First-principles data

formula  symmetry  method  result
BaAgS2  P4/mmm, #123  r²SCAN+rVV10  Ag 4d PDOS at EF (states/eV/Ag atom) 0.12; Ba 5d PDOS at EF (states/eV/Ba atom) 0.021; S 3p PDOS at EF (states/eV/S atom) 0.41
Pr2CBr  P63/mmc, #194  r²SCAN  Pr 5d PDOS at EF (states/eV/Pr atom) 0.73; C 2p PDOS at EF (states/eV/C atom) 0.055; Br 4p PDOS at EF (states/eV/Br atom) 0.025
ScRuSn  I4/mmm, #139  r²SCAN  Sc 3d PDOS at EF (states/eV/Sc atom) 0.15; Ru 4d PDOS at EF (states/eV/Ru atom) 0.37; Sn 5s PDOS at EF (states/eV/Sn atom) 0.008; Sn 5p PDOS at EF (states/eV/Sn atom) 0.21
Zr6CoS2  Pnnm, #58  r²SCAN  Zr 4d PDOS at EF (states/eV/Zr atom) 0.89; Co 3d PDOS at EF (states/eV/Co atom) 0.84; S 3p PDOS at EF (states/eV/S atom) 0.086
TiNiPdCu  I-4m2, #119  r²SCAN  Ti 3d PDOS at EF (states/eV/Ti atom) 0.86; Ni 3d PDOS at EF (states/eV/Ni atom) 0.24; Pd 4d PDOS at EF (states/eV/Pd atom) 0.10; Cu 3d PDOS at EF (states/eV/Cu atom) 0.11
ScMgAu  Pnma, #62  r²SCAN  Sc 3d PDOS at EF (states/eV/Sc atom) 0.88; Au 5d PDOS at EF (states/eV/Au atom) 0.046
Nb2NiSn  P4/mmm  r²SCAN  Nb 4d PDOS at EF (states/eV/Nb atom) 0.93; Ni 3d PDOS at EF (states/eV/Ni atom) 0.90; Sn 5s PDOS at EF (states/eV/Sn atom) 0.008; Sn 5p PDOS at EF (states/eV/Sn atom) 0.18
ScP2S6  R3, #146  r²SCAN+rVV10  Sc 3d PDOS at EF (states/eV/Sc atom) 0.096; P 3p PDOS at EF (states/eV/P atom) 0.099; S 3p PDOS at EF (states/eV/S atom) 0.70
BaCaPd2Zn2  P-3m1, #164  r²SCAN  Ba 5d PDOS at EF (states/eV/Ba atom) 0.53; Ca 3d PDOS at EF (states/eV/Ca atom) 0.28; Pd 4d PDOS at EF (states/eV/Pd atom) 0.10; Zn 3d PDOS at EF (states/eV/Zn atom) 0.005
Sc3MgPt2  Pmc21, #26  r²SCAN  Sc 3d PDOS at EF (states/eV/Sc atom) 1.29; Pt 5d PDOS at EF (states/eV/Pt atom) 0.15
Mg2AuGe  P4/mmm  r²SCAN  Au 5d PDOS at EF (states/eV/Au atom) 0.049; Ge 4s PDOS at EF (states/eV/Ge atom) 0.064; Ge 4p PDOS at EF (states/eV/Ge atom) 0.47
InSn2S4  Cmmm  r²SCAN  In 5s PDOS at EF (states/eV/In atom) 0.007; In 5p PDOS at EF (states/eV/In atom) 0.004; Sn 5s PDOS at EF (states/eV/Sn atom) 0.26; Sn 5p PDOS at EF (states/eV/Sn atom) 0.14; S 3p PDOS at EF (states/eV/S atom) 0.21
Sr2LaIr  Amm2, #38  r²SCAN+rVV10  Sr 4d PDOS at EF (states/eV/Sr atom) 0.49; La 5d PDOS at EF (states/eV/La atom) 0.40; La 4f PDOS at EF (states/eV/La atom) 0.037; Ir 5d PDOS at EF (states/eV/Ir atom) 0.15
Ba2Zn3In4Sn  P-4m2, #115  r²SCAN  Ba 5d PDOS at EF (states/eV/Ba atom) 0.43; Zn 3d PDOS at EF (states/eV/Zn atom) 0.009; In 5s PDOS at EF (states/eV/In atom) 0.040; In 5p PDOS at EF (states/eV/In atom) 0.44; Sn 5s PDOS at EF (states/eV/Sn atom) 0.061; Sn 5p PDOS at EF (states/eV/Sn atom) 0.30
Sc2BiS  R3m  r²SCAN  Sc 3d PDOS at EF (states/eV/Sc atom) 1.09; Bi 6s PDOS at EF (states/eV/Bi atom) 0.009; Bi 6p PDOS at EF (states/eV/Bi atom) 0.52; S 3p PDOS at EF (states/eV/S atom) 0.046
Y3CoAl3Sn2  P-62m, #189  r²SCAN  Y 4d PDOS at EF (states/eV/Y atom) 0.47; Co 3d PDOS at EF (states/eV/Co atom) 0.60; Al 3p PDOS at EF (states/eV/Al atom) 0.15; Sn 5s PDOS at EF (states/eV/Sn atom) 0.009; Sn 5p PDOS at EF (states/eV/Sn atom) 0.11
AuGaTe4  C2/m  r²SCAN+rVV10  Au 5d PDOS at EF (states/eV/Au atom) 0.093; Ga 4s PDOS at EF (states/eV/Ga atom) 0.033; Ga 4p PDOS at EF (states/eV/Ga atom) 0.069; Te 5s PDOS at EF (states/eV/Te atom) 0.015; Te 5p PDOS at EF (states/eV/Te atom) 0.43
CuScTe2  P2/m, #10  r²SCAN+rVV10  Cu 3d PDOS at EF (states/eV/Cu atom) 0.005; Sc 3d PDOS at EF (states/eV/Sc atom) 0.017; Te 5s PDOS at EF (states/eV/Te atom) 0.00; Te 5p PDOS at EF (states/eV/Te atom) 0.010
CaGeSi  R-3m  r²SCAN  Ca 3d PDOS at EF (states/eV/Ca atom) 0.27; Ge 4s PDOS at EF (states/eV/Ge atom) 0.020; Ge 4p PDOS at EF (states/eV/Ge atom) 0.066; Si 3p PDOS at EF (states/eV/Si atom) 0.075
CaCuIn3  Pnma, #62  r²SCAN  Ca 3d PDOS at EF (states/eV/Ca atom) 0.33; Cu 3d PDOS at EF (states/eV/Cu atom) 0.073; In 5s PDOS at EF (states/eV/In atom) 0.063; In 5p PDOS at EF (states/eV/In atom) 0.28
Sc6PSe2S3  C2/m, #12  r²SCAN  Sc 3d PDOS at EF (states/eV/Sc atom) 0.67; P 3p PDOS at EF (states/eV/P atom) 0.041; Se 4p PDOS at EF (states/eV/Se atom) 0.061; S 3p PDOS at EF (states/eV/S atom) 0.039
SrLa5Mg6  Immm, #71  r²SCAN  Sr 4d PDOS at EF (states/eV/Sr atom) 0.79; La 5d PDOS at EF (states/eV/La atom) 1.55; La 4f PDOS at EF (states/eV/La atom) 0.11
Ca3Ni2Ge4  C2/m, #12  r²SCAN  Ca 3d PDOS at EF (states/eV/Ca atom) 0.33; Ni 3d PDOS at EF (states/eV/Ni atom) 0.62; Ge 4s PDOS at EF (states/eV/Ge atom) 0.042; Ge 4p PDOS at EF (states/eV/Ge atom) 0.42
Sr2Ag12Al5  R-3m, #166  r²SCAN  Sr 4d PDOS at EF (states/eV/Sr atom) 0.55; Ag 4d PDOS at EF (states/eV/Ag atom) 0.041; Al 3p PDOS at EF (states/eV/Al atom) 0.32
Ca7Mg3  C2/m, #12  r²SCAN  Ca 3d PDOS at EF (states/eV/Ca atom) 1.05
V4Mo2Cr3  P-3m1, #164  r²SCAN  V 3d PDOS at EF (states/eV/V atom) 0.72; Mo 4d PDOS at EF (states/eV/Mo atom) 0.41; Cr 3d PDOS at EF (states/eV/Cr atom) 0.63
Mn13Si3  P4mm, #99  r²SCAN  Mn 3d PDOS at EF (states/eV/Mn atom) 0.62; Si 3p PDOS at EF (states/eV/Si atom) 0.20
LaPd2Al  P63/mmc, #194  r²SCAN  La 5d PDOS at EF (states/eV/La atom) 0.64; La 4f PDOS at EF (states/eV/La atom) 0.091; Pd 4d PDOS at EF (states/eV/Pd atom) 0.15; Al 3p PDOS at EF (states/eV/Al atom) 0.64
Ba3LaAg4  Pm, #6  r²SCAN  Ba 5d PDOS at EF (states/eV/Ba atom) 0.97; La 5d PDOS at EF (states/eV/La atom) 2.07; La 4f PDOS at EF (states/eV/La atom) 0.10; Ag 4d PDOS at EF (states/eV/Ag atom) 0.033
Mn21Si2C6  R3, #146  r²SCAN  Mn 3d PDOS at EF (states/eV/Mn atom) 0.60; Si 3p PDOS at EF (states/eV/Si atom) 0.20; C 2p PDOS at EF (states/eV/C atom) 0.093
KAgF5  C2/m, #12  r²SCAN  Ag 4d PDOS at EF (states/eV/Ag atom) 0.21; F 2p PDOS at EF (states/eV/F atom) 0.058
YAg4In  F-43m  r²SCAN  Y 4d PDOS at EF (states/eV/Y atom) 0.12; Ag 4d PDOS at EF (states/eV/Ag atom) 0.007; In 5s PDOS at EF (states/eV/In atom) 0.003; In 5p PDOS at EF (states/eV/In atom) 0.14